First-principles data

At the r²SCAN level, Na3U3NpN8 (space group R-3m, rhombohedral) shows an effective density of states in the valence band at 300 K of 6.2e+20 per cm³, a VB1–VB2 splitting in the spin channel of the VBM of 0.14 eV and an energy distance to the opposite-spin VBM of 0.15 eV.